Calculated properties

Within DFT (PBEsol), KYO2 (R-3m) is found to have a B0 of 88 GPa.

Within r2SCAN meta-GGA, LaMgAsO (P4/nmm) is found to have a volumetric mass density of 5.16 g/cm^3, a decomposition energy (negative if stable) of 146 meV/atom and a cohesive energy of 5.10 eV/atom.

Within r2SCAN meta-GGA, RhIr4 (#87) is found to have a TD-DFT optical penetration depth δp at λ = 30.4 nm of 12.5 nm, a TD-DFT optical penetration depth δp at λ = 58.4 nm of 3.5 nm, a reflectivity at 30.4 nm (TDDFT) of 2.94 % and a reflectivity at 58.4 nm (TDDFT) of 30.4 %.

Ti2AlB2N2 (#166) was studied in r2SCAN meta-GGA, where its modulus of rigidity (G) equals 229 GPa and its Young's modulus equals 535 GPa.

Within DFT (PBEsol), Sc2CdC (#129) is found to have a volumetric mass density of 5.24 g/cm^3, a decomposition energy (negative if stable) of 72 meV/atom and a total DOS at the Fermi energy of 0.47 per eV per atom.

Within Boltzmann equation in r2SCAN, Sc2Pt2BiSb (F-43m) (temperature: 300, grain: 50) is found to have an average lattice thermal conductivity at 300 K from the Boltzmann transport equation with r2SCAN of 7.67 W/m-K, a 300 K lattice thermal conductivity (LTC) in the lowest-κ direction from r2SCAN Boltzmann transport calculations of 7.67 W/m-K, a lattice thermal conductivity anisotropy ratio κ_max/κ_min at 300 K (BTE, r2SCAN) of 1.00, a ⟨Γ/ω⟩ (phonon BTE, r2SCAN, 300 K) of 0.68 % and an average lattice thermal conductivity at 300 K for a grain size of 50 nm (r2SCAN) of 2.7 W/m-K.

orthorhombic NiGe (#62) was studied in r2SCAN meta-GGA, where its modulus of rigidity (G) equals 71 GPa and its Young's modulus equals 184 GPa.

Within HSE06 hybrid DFT, BaMg4SnSb2 (#166) is found to have a theoretical Eg^dir of 1.45 eV, a volumetric mass density of 4.14 g/cm^3 and a decomposition energy (negative if stable) of -2 meV/atom.

MgVO2 (R-3m) (temperature: 300) was studied in r2SCAN+U, where its 4-phonon to total scattering rate ratio τ_4ph⁻¹/τ_tot⁻¹ for heat-carrying modes (phonon BTE, r2SCAN+U, 300 K) equals 15.4 %, its phonon mean free path at 50% cumulative lattice thermal conductivity at 300 K (BTE, r2SCAN+U) equals 35.4 nm and its enhancement of lattice thermal conductivity by isotopic purification at 300 K (r2SCAN+U) equals 5.9 %.

Within r2SCAN meta-GGA, TlCo2Te2 (Cmmm) is found to have a B0 of 36 GPa.

Within r2SCAN+U, Cu2ScGaO4 (#164) is found to have a B0 of 156 GPa.

Within r2SCAN meta-GGA, a (10-1)-oriented surface of Cu5HgSn2Te4Se4 (#3) is found to have a vacuum work function of 5.07 eV.

Cu2Si2As3P (Cmm2) was studied in r2SCAN meta-GGA, where its mean atomic volume equals 19.4 Å³ per atom.

Tl2TiTa2WO11 (#15) was studied in r2SCAN meta-GGA, where its modulus of rigidity (G) equals 78 GPa and its Young's modulus equals 207 GPa.

Within Meep, on r2SCAN, Ti2W3Re2Os (#166) is found to have a WGP extinction ratio at λ = 365 nm of 46.6 dB and a transmittance of the wire-grid polarizer at 365 nm of 60 %.

NH4Cl (#129) was studied in rev-vdW-DF2, where its volumetric mass density equals 1.53 g/cm^3 and its decomposition energy (negative if stable) equals -80 meV/atom. When NH4Cl (cubic, Pm-3m) is measured, the density is 1527 kg/m³ (293 K).